Calculated properties

porous low-k organosilicate glass (SiCOH) with two methyl groups per three Si atoms (simulated as Si27C18O45H54), reaction Si-O + H2S → Si-SH + H-O of one molecule with one Si-O bond, attack on the Si of an SiO4 unit at one 1.61 Å bond chosen for a low saddle point, leaving O shared by 2 Si with a bridging angle of 146° | transition-state theory on r²SCAN+rVV10 (remark: not checked against measurements; the glass is a bond-switching model; rough, as the saddle's unstable mode wasn't resolved; no tunnelling or back reaction) | log₁₀(k_0/s⁻¹) at 25 °C, with the zero-point term absorbed into the prefactor k_0: 9.9 | log10 of the first-order rate constant in s⁻¹ at 400 °C for a molecule adjacent to the bond: -3.4 | reaction rate per bond at 400 °C in equilibrium with a gas reservoir at 1 bar (log10 of the value in s⁻¹): -7.0 | log₁₀(k_0/s⁻¹) at 400 °C, with the zero-point term absorbed into the prefactor k_0: 10.1 | log10 of the first-order rate constant in s⁻¹ at 900 °C for a molecule adjacent to the bond: 2.4 | reaction rate per bond at 900 °C in equilibrium with a gas reservoir at 1 bar (log10 of the value in s⁻¹): -1.9
NbSi2 [P6222, #180], Be_i diffusion | r²SCAN | magnetic moment of Be at the transition state: 0 μ_B | saddle-point relaxation volume: 10.8 Å³ | d_min(Be-Si) at the TS: 2.04 Å | d_min(Be-Nb) at the TS: 2.38 Å
AlRu [Pm-3m, #221], I_i diffusion, I substituting for Al and displacing it when at rest, top saddle along the 3D diffusion path, I bonded to 4 Ru and 4 Al, host Ru shifted off ideal lattice positions | r²SCAN | QTAIM atomic charge q(I): -0.73 e | iodine atomic volume V from Bader partitioning: 20.2 Å³
IrSi [Pnma], F trapped at a vacancy of Si, F next to 4 Ir | r²SCAN | closest F-Ir contact: 2.14 Å | off-center displacement of F from the vacancy at the nearest ideal Si site: 0.46 Å
a bilayer of GaSe-type Ga2SeTe (Te-Ga-Ga-Se from the bottom) on GaSe-type Ga2SeTe (Se-Ga-Ga-Te from the bottom) midway between AbbA BaaB and AbbA CbbC stacking, sites lettered from the bottom, anions in capitals | optB86b-vdW (remark: not checked against measurements; sensitive to the choice of valence shells) | energy difference from the AbbA BaaB stacking: 21.29 meV per unit cell | vdW gap d_vdW (atomic plane to atomic plane): 3.600 Å
YF3(010) with one added YF3 unit, reaction Y* + F* + HCl(g) → YCl* + HF(g) at the added Y atom (originally bonded to 6 F), 1.66 nm² cell | RPBE//r²SCAN+rVV10 (remark: not checked against measurements) | reaction energy of ligand uptake: 0.15 eV
α-Al2O3(0001), initially bare, with O replaced by 2 F at 2.9 per nm², recoil ejection of F from the surface, individual trajectory of fluorine recoiling perpendicularly outward from 0.32 Å below the slab's highest atom, initial kinetic energy 10.07 eV, 2 F–Al bonds to the surface, 0 K, 1.37 nm² cell | r²SCAN molecular dynamics (remark: the fragment may still share charge with the slab where its flight was stopped) | mag. moment on the F (atomic spheres, 5.44 fs): 0.00 μ_B | mag. moment on the F (atomic spheres, 11.45 fs): 0.00 μ_B | mag. moment on the F (atomic spheres, 17.13 fs): 0.00 μ_B | mag. moment on the F (atomic spheres, 24.88 fs): 0.00 μ_B | mag. moment on the F (atomic spheres, 33.71 fs): 0.00 μ_B | mag. moment on the F (atomic spheres, 41.86 fs): 0.00 μ_B
pre-reaction adduct in the vapor-phase ligand substitution Ti(CH3)Cl3 + SiH3N(CH3)2 → Ti(N(CH3)2)Cl3 + SiH3CH3, spin-zero state | ωB97X-D3(BJ) | ΔS(298 K, 1 bar) relative to separated reactants: -194.9 J/(mol K) | total Hirshfeld charge of the reactant 1 fragment: -0.19 e
interface model of orthorhombic Hf0.5Zr0.5O2(100) on a-SiO2, Si atom (bonded to 3 O at 1.74 to 1.93 Å; 3.2 Å from the defect's centre; 1.1 Å into the amorphous SiO2 from the interface) at an O vacancy with 2 La in place of Hf and Zr beside it (charge -2; 0.8 Å into the orthorhombic Hf0.5Zr0.5O2 from the interface) in a stack | HSE06 ΔSCF (remark: atoms' shifts narrowly missed their lab check; one small model of the interface; the alloy is an ordered stand-in; the frozen core made Si's shifts 12% too large in test molecules) | Si 2p BE shift vs. the same atom without the defect: -2.27 eV
the gas-phase dissociation GaCl2(iPr-amd) → GaCl2 + iPr-amd, iPr-amd: N,N'-diisopropylacetamidinato | PBE0-D3(BJ)//ωB97X-D3(BJ) (remark: not checked against measurements) | energy required to break the bond at T = 0 K: 4.17 eV
amorphous In-Ga-Zn oxide (In:Ga:Zn = 3:1:1), O atom (bonded to 2 In and 2 Zn; to 2 In and 3 Zn without the defect; 3.54 Å from the defect) at interstitial H (charge +1; as a hydroxyl; nearest metals In at 2.4 Å, Zn at 2.5 Å, Zn at 2.6 Å, In at 2.6 Å and In at 2.6 Å) | r²SCAN (remark: such values missed their lab check; a learned potential made the glass) | oxygen-17 quadrupolar coupling C_Q: 1.62 MHz | EFG tensor asymmetry: 0.86
heavily cadmium-doped GaAlAs2 (P-4m2) with 12.5% gallium-site substitution (1.4×10²¹ cm⁻³), ordered alloy, periodically repeated neutral dopants, lattice constants fixed at the undoped r2SCAN values, no SOC | HSE06 on r²SCAN geometries (remark: this method missed its lab check) | computed bandgap shift upon doping, measured between the host-like band edges: 0.010 eV
lone calcium adatom on suspended monolayer 1H-WSe2 with one oxygen dopant replacing an Se atom of the upper face | rev-vdW-DF2 on r²SCAN+rVV10 geometries (remark: not checked against measurements; assumes that the spin changes freely) | penetration barrier from above, relative to the landing site: 4.68 eV | E_a for penetration of the sheet from below, from the landing site: 3.65 eV
gas-phase reaction LaCp2(hmds) → LaCp2 + hmds, hmds: bis(trimethylsilyl)amido | a collision-limit estimate on PBE0-D3(BJ) (remark: not checked against measurements) | log10(k∞,max/s⁻¹) at 200 °C: -27.5 | log10(k∞,max/s⁻¹) at 300 °C: -18.7 | log10(k∞,max/s⁻¹) at 400 °C: -12.6
amorphous Ta2O5 sandwiched between TiN(001) electrodes with 5.2 additional O atoms/nm², Ti atom (bonded to 3 O at 1.82 to 2.17 Å and 2 N at 2.09 to 2.21 Å; bonded to the added O; 1.0 Å outside the electrode's outer plane) at interstitial O (1.8 Å into the amorphous Ta2O5 from the electrode's outer plane) in a stack | r²SCAN ΔSCF (remark: atoms' shifts narrowly missed their lab check; one small model of the interface; includes a wider rearrangement of the stack) | Ti 2p BE shift vs. the same atom without the defect: 0.29 eV
clean C54-TiSi2(001) slab, surface Ti atom (bonded to 8 Si, and to 2 C of the adsorbate; level with the adsorbate-free surface's top heavy atom) beside intact adsorbed C2H2, adsorbed at a surface density of 0.64 × 10¹⁴ per cm² | PBEsol ΔSCF on r²SCAN+rVV10 geometries (remark: its lab check passed, but had no case like this; the thin slab distorts; the surface is metastable, as it has a lower form) | binding energy offset of the titanium 2p3/2 photoemission peak from the substrate's own peak: 0.32 eV
amorphous GaZnO_x (Ga/Zn = 1/2), Ga atom (bonded to 4 O; 3.45 Å from the defect) at interstitial H (charge +1; as a hydroxyl; nearest metals Ga at 2.5 Å, Zn at 2.5 Å, Zn at 2.8 Å, Ga at 3.0 Å and Zn at 3.3 Å) | HSE06 on r²SCAN geometries (remark: such values missed their lab check; a learned potential made the glass; includes a lasting rearrangement of the glass) | gallium-71 quadrupolar coupling C_Q: 19.0 MHz
bixbyite In2O3, complex of In-site Sn and a native O interstitial, charge 0, spin 1/2, on the In site with 6 O at a mean 2.19 Å, about C1 symmetry, nucleus: In with 6 O at 2.13 to 2.31 Å, 3.17 Å from the atom with the most spin | r²SCAN on HSE06 geometries (remark: this charge is never the stable one) | quadrupolar coupling constant C_Q of ¹¹⁵In: 193 MHz | net unpaired spin inside the atomic Voronoi polyhedron: -0.003 electrons
amorphous InGaO_x (In/Ga = 1/1), In atom (bonded to 6 O; to 5 O without the defect; 2.47 Å from the defect) at interstitial H (charge -1; as a hydroxyl; nearest metals Ga at 2.4 Å, In at 2.5 Å, In at 2.6 Å, Ga at 3.1 Å and In at 3.2 Å) | r²SCAN (remark: such values missed their lab check, which had only other elements; a learned potential made the glass; metals trap two of the electrons, and in HSE06 such forms are almost never as stable as charge +1; includes a lasting rearrangement of the glass; the sign means little, as η is near 1) | quadrupole coupling constant C_Q of ¹¹⁵In: -180 MHz | EFG tensor asymmetry: 0.94
HBr* → Br* + H* on Br-precovered Mo(321) (7.2 Br atoms/nm²), surface cell area 1.11 nm² | rev-vdW-DF2 (remark: not checked against measurements) | reaction energy with each species adsorbed separately: -2.10 eV
sodium-doped ZrO2 in the polar Pca2_1 phase, Na on 6.25% of cation sites with compensating V_O on 4.69% of O sites, σ = 0, Zr30Na2O61 SQS (one configuration), monodomain, direction 1 = longest axis, direction 3 = +P defined from the fluorite structure | GGA-PBEsol (remark: not checked against measurements) | C44: 64 GPa | C55: 65 GPa | C66: 88 GPa
first-order saddle point on the gas-phase ligand-exchange pathway from MoOCl3 + Zn(C2H5)2 to MoO(C2H5)Cl2 + Zn(C2H5)Cl, along the doublet reaction coordinate | ωB97X-D3(BJ) | breaking Mo–Cl bond length: 2.25 Å | MBO of the breaking Mo–Cl bond: 1.06 | breaking Zn–C bond length: 1.97 Å | MBO of the breaking Zn–C bond: 0.96 | Mo···C separation in the nascent bond: 3.72 Å | Mayer bond order of the forming Mo-C bond: 0.00
(2×2) phase of fcc-site O on Ir(111) at 1/4 ML coverage, N atom (in C4H12N2Si; bonded to 2 C and Si, and to Ir of the surface) of reacted SiH2(NMe2)2 (split into C4H12N2Si (on Ir and O), H (on O) and H (on Ir)), adsorbed at a surface density of 0.98 × 10¹⁴ per cm² | r²SCAN ΔSCF on r²SCAN+rVV10 geometries (remark: not checked against measurements; other products may be lower) | core-level N 1s binding-energy shift (relative to N bonded to 2 C and Si in gaseous SiH2(NMe2)2, after adding the adsorbate-free surface's work function): 0.53 eV | initial-state part of the N 1s shift (relative to N bonded to 2 C and Si in gaseous SiH2(NMe2)2, after adding the adsorbate-free surface's work function): 3.33 eV | final-state (screening) part of the N 1s shift (relative to N bonded to 2 C and Si in gaseous SiH2(NMe2)2, after adding the adsorbate-free surface's work function): -2.80 eV
MoS2, Mo recoil, 2H stacking, CN = 6 (S), 150-atom cell, 0 K, cell parameters from r2SCAN+rVV10, launched about 3° from a bond line but away from the bonded atom, 42° off the nearest bond, 47° to c, miss distance 1.3 Å from the S atom 3.8 Å in front, one MD trajectory, 27.1 eV PKA | RPBE on r²SCAN geometries (remark: not checked against measurements) | E_stored (relaxed defect configuration): 8.58 eV
amorphous GaZnO_x (Ga/Zn = 1/1), hydroxyl's O at interstitial H (charge +1) | r²SCAN with a full core hole (remark: such values missed their lab check; a learned potential made the glass; some sites include a lasting rearrangement of the glass) | mean of 32 site-resolved O K-edge NEXAFS onsets (threshold of 0.25 Mb, spectra broadened by 1 eV and calibrated to the experimental peak of ZnO): 533.89 eV | lowest site-resolved O K-edge NEXAFS onset (32 sites, threshold of 0.25 Mb, spectra broadened by 1 eV and calibrated to the experimental peak of ZnO): 533.19 eV | highest site-resolved O K-edge NEXAFS onset (32 sites, threshold of 0.25 Mb, spectra broadened by 1 eV and calibrated to the experimental peak of ZnO): 534.50 eV | O K-edge onset std. dev. (1σ, 32 sites): 0.29 eV | site-averaged O K-edge XANES onset energy (6 sites with 2 Ga nearest neighbors, 0.25 Mb cross-section criterion, 1 eV broadening, energy scale aligned with the measured ZnO peak): 534.03 eV | photon energy at which the O K-edge cross-section first reaches 0.25 Mb, averaged over the 12 sites bonded to 1 Ga and 1 Zn (1 eV broadening, calibrated to the measured ZnO peak): 533.86 eV
substitutional In on an Hf site near the amorphous HfO2/amorphous InGa3Zn2O8 interface, 1.4 Å deep into the amorphous HfO2 from interface 2, 6-fold coordinated by O, Fermi level at a-InGa3Zn2O8 VBM, tetragonal In and hcp Hf as references | HISS (remark: one site in one model; not converged with the cell's size; a hybrid's energy for a metal is a doubtful reference; not checked against measurements) | defect formation energy in charge state +1: 6.16 eV
Ti-decorated Σ11 (332)[1-10] STGB of FCC Al, substitutional solute on the Al site, 2.67 atoms nm⁻² | r²SCAN + Landauer transport (remark: this method missed its lab check on pure metals' clean boundaries; may not be converged) | excess specific resistance relative to the clean boundary: 0.238 fΩ m² | resistance–area product (RA): 0.605 fΩ m² | ⟨R⟩, average electron reflection probability: 45.7 % | conductance per area from the Landauer formula: 0.7556 ×10¹⁵ S/m²
O vacancy with added N near the interface of orthorhombic HfO2(100) on amorphous SiO2, 0.3 Å from interface 1, on the orthorhombic HfO2 side | r²SCAN (remark: one site in one model; not checked against measurements) | energy of the passivation reaction with N2 molecules (negative if exothermic), Fermi energy at mid-gap of o-phase HfO2: -0.45 eV | passivation reaction energy (negative if exothermic) from NH3, releasing 3/2 H2 (Fermi level at mid-gap of orthorhombic HfO2): 0.54 eV
Nb at the (11-22)[1-100] symmetric tilt grain boundary in hcp Ru, substituting on the most open Ru site, one solute atom per 0.95 nm² | r²SCAN (remark: this method missed its lab check) | energy of the segregated solute minus that of the solute on a substitutional site in bulk Ru: -0.35 eV
Al2MgO4 spinel, Al-site Sb | DD-RSH-CAM (remark: the host's gap may be too wide) | transition level ε(0/+2) measured from the VBM: 5.81 eV | transition level ε(0/+2) measured down from the CBM: 3.43 eV | transition level ε(-2/0) measured from the VBM: 7.48 eV | transition level ε(-2/0) measured down from the CBM: 1.76 eV
3C-SiC [F-43m, #216], C-site H, net charge +3 e | r²SCAN + T-matrix (remark: not checked against measurements; the defect's scattering is probably a little low; a charged defect's resonance can depend on the cell's size; rough, as an atom is too loosely held to be harmonic) | lowest resonant phonon-scattering frequency, sharp or broad, from the scattering phase shifts: 4.6 THz
lone F ad-atom on Ag(100) | GGA-PBEsol (remark: not checked against measurements) | adatom adsorption energy E_ads (gas-phase atom as zero, negative if bound): -3.981 eV